Simulation summary

rhombohedral PaHCl (space group No. 166)
functional: r²SCAN+rVV10
mean atomic volume: 17.6 Å³ per atom